Computed values

Q: What does LAK on r2SCAN geometries give for a Ga atom (with a share of the trapped electrons; neighbours O at 1.89 and 1.95 Å; H at 1.62 Å; nearest metal In at 2.61 Å; 1.59 Å from the defect) at an O vacancy holding one H (charge -1; as H on metal; the missing O was bonded to 1 In, 1 Ga and 1 Zn; nearest metals In at 1.5 Å, Ga at 1.6 Å, Ga at 2.6 Å, Ga at 3.5 Å and Ga at 3.6 Å) in InGaZnO4 (amorphous) (remark: such values missed their lab check; a learned potential made the glass; the structure isn't a minimum in HSE06; metals trap two of the electrons, and in HSE06 such forms are almost never as stable as charge +1)?
A: The NQCC C_Q for Ga-71 is -24.7 MHz and the ηQ is 0.77.